Calculated properties

Compound & Case & Theory & Shortest bond from adsorbate Cl to surface Zn [Å] & Largest adsorption-induced change in Si-Cl bond length [Å] & Largest adsorption-induced change in Si-H bond length [Å] \\
\hline
SiH2Cl2 adsorbed on bare zinc-blende ZnS(110) & coverage 0.82 per nm², intact & r2SCAN+rVV10 & 2.79 & 0.018 & -0.006 \\